- unmodified ZrN (100) surface, ordered monolayer of the amine C12H27N (R-NH2 → RNH2*, R = dodecyl), coverage 4.77 molecules nm⁻², 1 per surface cell: rev-vdW-DF2 N_gauche in the tails 0 per cell, average number of bonds to the surface 1 per molecule, N(molecule)–Zr(surface) bond length 2.45 Å
- clean wurtzite ZnO(10-10), ordered monolayer of the amine C18H39N (R-NH2 → RNH2*, R = octadecyl), coverage 4.47 molecules nm⁻², 3 per surface cell: rev-vdW-DF2 N_gauche in the tails 0 per cell, average number of bonds to the surface 1 per molecule, average N(molecule)–Zn(surface) bond distance 2.11 Å
- bare MgO(100), ordered monolayer of the thiol C8H18S (R-SH → RS* + H*, R = octyl, H* on a surface anion), 3.79 molecules per nm², 1 per cell: rev-vdW-DF2 (remark: protons moved, so the layer isn't quite the equation's product) N_gauche in the tails 0 per cell, average number of bonds to the surface 1 per molecule, S(molecule)–Mg(surface) bond length 2.83 Å
- unmodified NiAl (110) surface, ordered monolayer of the amine C10H6F17N (R-NH2 → RNH2*, R = 1H,1H,2H,2H-perfluorodecyl), coverage 2.47 molecules nm⁻², 2 per surface cell: rev-vdW-DF2 N_gauche in the tails 0 per cell, average number of bonds to the surface 1 per molecule, average N(molecule)–Al(surface) bond distance 2.12 Å